compound & symmetry & system & theory & result \\
\hline
3R-WS$_2$ & - & [11-20], [1-100] shear strain component = +3.6% & rVV10 & energy relative to the unstrained cell 6.505 meV/atom; shear stress 3.113 GPa \\
tetragonal InAg$_2$BS$_4$ & I-4 & +2% isotropic strain within the (001) plane & DFT-PBEsol & energy relative to the unstrained cell 3.304 meV/atom; mean in-plane stress, positive in tension 1.328 GPa \\
monoclinic GaAl$_2$InAs$_2$Sb$_2$ & Pm & -1.5% isotropic strain within the (010) plane & PET-OMAD-S (machine-learned potential) & energy relative to the unstrained cell 3.850 meV/atom; mean in-plane stress, positive in tension -1.526 GPa \\
orthorhombic B$_3$P$_2$Sb & Imm2 & +3.6% [100] uniaxial strain & DFT-PBEsol & energy relative to the unstrained cell 15.40 meV/atom; uniaxial stress, positive in tension 9.977 GPa \\
rhombohedral Al$_2$GaIn$_2$N$_5$ & R3m & +2% [1-100] uniaxial strain & SevenNet-0 (machine-learned potential) & energy relative to the unstrained cell 3.272 meV/atom; uniaxial stress, positive in tension 4.084 GPa \\
monoclinic Ag$_2$SiS$_3$ & Cc & -3% [010] uniaxial strain & MS0 & energy relative to the unstrained cell 3.650 meV/atom; uniaxial stress, positive in tension -1.840 GPa \\
tetragonal CaBa$_3$Se$_4$ & P4/mmm & -3% [110] uniaxial strain & PET-OMat-S (machine-learned potential) & energy relative to the unstrained cell 8.886 meV/atom; uniaxial stress, positive in tension -2.878 GPa \\
tetragonal GaB$_2$N$_2$P & I-4m2 & -1.5% isotropic strain within the (110) plane & DFT-PBEsol & energy relative to the unstrained cell 5.985 meV/atom; mean in-plane stress, positive in tension -6.751 GPa \\
ZnHgSe2 & Cm & +1% uniaxial strain along [001] & Stillinger-Weber (force field) & energy relative to the unstrained cell 0.466 meV/atom; uniaxial stress, positive in tension 0.597 GPa \\
trigonal ZrMgTeO$_6$ & P312 & +2% isotropic strain within the (11-20) plane & PET-MAD-S 1.6+D3(BJ) (machine-learned potential) & energy relative to the unstrained cell 5.524 meV/atom; mean in-plane stress, positive in tension 3.459 GPa \\
α-GaAgO$_2$ & - & [1-100], [11-20] shear strain component = +2.25% & WC & energy relative to the unstrained cell 1.491 meV/atom; shear stress 1.727 GPa \\
CdGeP$_2$ chalcopyrite & - & -3% (110) biaxial strain, out-of-plane dimension fixed & DFT (r2SCAN) & energy relative to the unstrained cell 23.53 meV/atom; mean in-plane stress, positive in tension -5.960 GPa \\
RbK3Na2As2 & P3m1 & -3% uniaxial strain along [11-20], other dimensions held & vdW-DF-cx & energy relative to the unstrained cell 3.366 meV/atom; uniaxial stress, positive in tension -1.149 GPa \\
tetragonal WNb$_4$ & I4/m & +1.5% isotropic strain within the (001) plane & MACE-MPA-0 (machine-learned potential) & energy relative to the unstrained cell 4.558 meV/atom; mean in-plane stress, positive in tension 2.834 GPa \\
MgZn2In2Se6 & P1 & +2% biaxial strain in the (100) plane, other dimensions held & DFT-PBEsol & energy relative to the unstrained cell 5.468 meV/atom; mean in-plane stress, positive in tension 1.627 GPa \\
Al4P2AsSb & Amm2 & +1.5% biaxial strain in the (001) plane & DFT (r2SCAN) & energy relative to the unstrained cell 3.764 meV/atom; mean in-plane stress, positive in tension 1.714 GPa \\
orthorhombic Cd$_2$MgTe$_3$ & Cmc2$_1$ & uniaxial [001] strain of -2.25%, laterally clamped & DFT-PBEsol & energy relative to the unstrained cell 3.596 meV/atom; uniaxial stress, positive in tension -1.526 GPa \\
rhombohedral AlGaN$_2$ & R-3m & uniaxial [0001] strain of +2.25%, laterally clamped & DFT (LDA) & energy relative to the unstrained cell 8.398 meV/atom; uniaxial stress, positive in tension 13.53 GPa \\
B2NP & P-4m2 & -2% biaxial strain in the (001) plane & DFT (r2SCAN) & energy relative to the unstrained cell 11.96 meV/atom; mean in-plane stress, positive in tension -11.05 GPa \\
stannite Cu2CdSiTe4 & I-42m & +3% biaxial strain in the (110) plane, other dimensions held & r2SCAN+D3(BJ)-ATM & energy relative to the unstrained cell 18.77 meV/atom; mean in-plane stress, positive in tension 3.390 GPa \\
RbAg2AuS2 & C2/m & -1.6% biaxial strain in the (010) plane & DFT-PBEsol & energy relative to the unstrained cell 1.102 meV/atom; mean in-plane stress, positive in tension -0.403 GPa \\
K2NiF4-type ZrBa$_2$O$_4$ & - & +1% [100] uniaxial strain & vdW-DF & energy relative to the unstrained cell 0.924 meV/atom; uniaxial stress, positive in tension 1.632 GPa \\
rhombohedral ZnPt$_3$CaSr & R3m & uniaxial [1-100] strain of +1.5%, laterally clamped & MACE-MPA-0 (machine-learned potential) & energy relative to the unstrained cell 2.133 meV/atom; uniaxial stress, positive in tension 2.269 GPa \\
L12 SnPd$_3$ & - & +2% isotropic strain within the (110) plane & rSCAN & energy relative to the unstrained cell 9.858 meV/atom; mean in-plane stress, positive in tension 4.951 GPa \\
ScInN2 & P-4m2 & -0.75% uniaxial strain along [001] & rSCAN & energy relative to the unstrained cell 0.027 meV/atom; uniaxial stress, positive in tension -0.682 GPa \\
GaN & - & [11-20], [1-100] shear strain component = +6.75% & PET-OMAD-S+D3(BJ) (machine-learned potential) & energy relative to the unstrained cell 16.12 meV/atom; shear stress 6.872 GPa \\
ceria (CeO$_2$) & - & -0.8% isotropic strain within the (001) plane & DFT-PBEsol & energy relative to the unstrained cell 2.259 meV/atom; mean in-plane stress, positive in tension -3.267 GPa \\
tetragonal In$_2$GeTe & I-42d & -0.8% isotropic strain within the (001) plane & DFT-PBEsol & energy relative to the unstrained cell 0.738 meV/atom; mean in-plane stress, positive in tension -0.462 GPa \\
orthorhombic ZnHg$_3$S$_2$Te$_2$ & Pmm2 & -1.2% isotropic strain within the (001) plane & PET-OMat-S+D3(BJ) (machine-learned potential) & energy relative to the unstrained cell 1.096 meV/atom; mean in-plane stress, positive in tension -0.510 GPa \\
wolframite-type VInO$_4$ & P2/c & +1.5% (100) biaxial strain, out-of-plane dimension fixed & DFT-PBEsol & energy relative to the unstrained cell 5.622 meV/atom; mean in-plane stress, positive in tension 5.307 GPa \\
rhombohedral Te$_2$Se & R3m & -2% isotropic strain within the (0001) plane & DFT (LDA) & energy relative to the unstrained cell 5.518 meV/atom; mean in-plane stress, positive in tension -1.561 GPa \\
tetragonal SnSi$_7$ & P-4m2 & -0.5% isotropic strain within the (001) plane & DFT-PBEsol & energy relative to the unstrained cell 0.533 meV/atom; mean in-plane stress, positive in tension -0.757 GPa \\